crystal & case & theory & remark & ΔE of reaction with adsorbates at infinite separation [eV] \\
\hline
reaction Ru(C6H6)(chd)* → Ru(cyclo[CH2CHCHCHCHCH])(C6H6)* + H* on Ru(10-15) & chd: 1,3-cyclohexadiene & rev-vdW-DF2 & this method puts whole depositions too far uphill & -2.07 \\
the reaction SiCl2N(C(CH3)(NCH3))(CH3)* → Me-amd* + SiCl2* on Ni/Si-terminated NiSi(010) (axes b < a < c) & Me-amd: N,N'-dimethylacetamidinate & RPBE//rev-vdW-DF2 & not checked against measurements & -0.98 \\